DFT results

beta-Si3N4 [P63/m], B on Si's site next to interstitial H, net spin 1 μB at charge -1 and 0 μB at charge -2, in a metastable form at charge -1 | DD-r²SCAN + one-dimensional multiphonon theory with HSE06 coupling (remark: it has rearranged away from the named sites; one charge is never the lowest (negative U); the pair isn't bound at some charges; from an extrapolated curve; other routes probably dominate; such values missed their lab check badly, and real capture can be far faster) | hole capture cross section by direct multiphonon emission at room temperature for the defect in charge state -2: 1.9e-18 cm²
4H-SiC [P63mc], interstitial H, net spin 0 μB at charge +1 and 1 μB at charge 0 | HSE06 + one-dimensional multiphonon theory (remark: one charge is never the lowest (negative U); one vibration describes it poorly; such values missed their lab check badly, and real capture can be far faster) | hole capture cross section by direct multiphonon emission at room temperature for the defect in charge state 0: 1.3e-16 cm² | hole capture cross section by direct multiphonon emission at 150 K for the defect in charge state 0: 1.7e-16 cm² | hole capture cross section by direct multiphonon emission at 450 K for the defect in charge state 0: 1.1e-16 cm² | direct multiphonon hole capture coefficient at room temperature for the defect in charge state 0: 1.1e-09 cm³/s | activation energy of the hole capture cross section near 300 K for charge state 0: -0.01 eV
diamond cubic Si [Fd-3m], Sb on Si's site next to interstitial Cl, net spin 1 μB at charge +1 and 0 μB at charge 0, in a metastable form at charge 0 | HISS + one-dimensional multiphonon theory with HSE06 coupling (remark: one charge is never the lowest (negative U); the pair isn't bound at some charges; one vibration describes it poorly; from an extrapolated curve; other routes probably dominate; near or past the s-wave limit, so it only shows fast capture; such values missed their lab check badly, and real capture can be far faster) | direct MPE electron capture cross section at room temperature (initial charge +1): 5.4e-14 cm²
monoclinic Ga2O3, C_O, 3-coordinate O site, mean O–Ga bond length 1.91 Å, spin-only moments 0 μB (charge +4) and 1 μB (charge +3), charge +4 in a higher-lying local minimum | r²SCAN + one-dimensional multiphonon theory with HSE06 coupling (remark: it has rearranged away from the named sites; one charge is never the lowest (negative U); an unsure charge correction; from an extrapolated curve; near or past the s-wave limit, so it only shows fast capture; such values missed their lab check badly, and real capture can be far faster) | direct MPE electron capture cross section at room temperature (initial charge +4): 3.2e-13 cm²
monoclinic HfO2 [P21/c], As on O's site, on the O site with 3 Hf neighbours at a mean 2.08 Å, net spin 0 μB at charge +5 and 1 μB at charge +4, in a metastable form at charge +4 | HSE06 + one-dimensional multiphonon theory (remark: it has rearranged away from the named sites; one charge is never the lowest (negative U); other routes probably dominate; depends on where the coupling is taken; such values missed their lab check badly, and real capture can be far faster) | direct MPE electron capture cross section at room temperature (initial charge +5): 6.9e-23 cm² | direct MPE electron capture cross section at 150 K (initial charge +5): 4.2e-23 cm² | direct MPE electron capture cross section at 450 K (initial charge +5): 3e-22 cm² | direct multiphonon electron capture coefficient at room temperature for the defect in charge state +5: 6.5e-16 cm³/s | thermal activation energy of σn near 300 K, electron capture at q = +5: 0.06 eV
diamond-cubic Ge [Fd-3m], Pt_Ge, spin magnetic moments of 1 and 0 μB in charge states -1 and -2, respectively | DD-r²SCAN + one-dimensional multiphonon theory with HSE06 coupling (remark: the spin is unsure; the carrier changes its orbital on the way; from an extrapolated curve; other routes probably dominate; such values missed their lab check badly, and real capture can be far faster) | hole capture cross section by direct multiphonon emission at room temperature for the defect in charge state -2: 1.3e-21 cm²
wurtzite GaN [P63mc], N on Ga's site, net spin 0 μB at charge +2 and 1 μB at charge +1, in a metastable form at charge +1 | r²SCAN + one-dimensional multiphonon theory with HSE06 coupling (remark: other routes probably dominate; such values missed their lab check badly, and real capture can be far faster) | direct MPE electron capture cross section at room temperature (initial charge +2): 1.8e-18 cm²